DFT results

TiGeSe4O12 (P-1, #2)
functional: HSE06
calculated electronic band gap: 4.4 eV

VNb8 (I4/mmm, #139), -2.4% [001] uniaxial strain, lateral dimensions fixed
functional: r2SCAN
calculated electronic band gap: 0.0 eV

ZnBeSi2P4 (Aem2, #39)
functional: WC
calculated electronic band gap: 0.0 eV

Y6WO12 (R-3)
functional: evGW0@PBEsol
calculated electronic band gap: 5.2 eV

C2I4O2Pt2 (C2/c, #15), -0.8% equibiaxial strain in (010)
functional: HSE06+D3(BJ)
calculated electronic band gap: 2.6 eV

fergusonite NbLuO4, +2% [010] uniaxial strain, lateral dimensions fixed
functional: HSE06
calculated electronic band gap: 5.3 eV

FeSO4 (C2/c)
functional: HSE06
calculated electronic band gap: 4.1 eV

BiSr2I (R-3m, #166)
functional: PBEsol
calculated electronic band gap: 0.9 eV